DFT results

[PET-OMat-S (machine-learned potential)] TaWMo2P4 (Pmm2): heat of formation = -0.66 eV atom⁻¹
[PBE] Be8Mn4Pd (I4/mmm): heat of formation = 0.09 eV atom⁻¹
[PBE+D4] ordered LiGa0.5Al0.5O2 (Pc): heat of formation = -2.43 eV atom⁻¹
[LAK] PdAuSn8 (C222) (remark: doubtful: it includes the strain energy of another functional's geometry): heat of formation = 0.11 eV atom⁻¹